Q: What does r2SCAN+rVV10 give for orthorhombic As2O5 (100)/MoSi2-type OsAl2 (110)?
A: The work of separation per unit area is 2.65 J/m^2, the minimum atom–atom distance between film and substrate is 1.76 angstrom and the potential step due to the interface dipole is 1.32 eV.

Q: What does r²SCAN give for the crystalline TaVC2/amorphous HfO2 interface, interfacial oxygen 4.5 nm⁻² (remark: a learned potential made the glass; this method failed its lab check)?
A: The effective work function is 4.088 eV.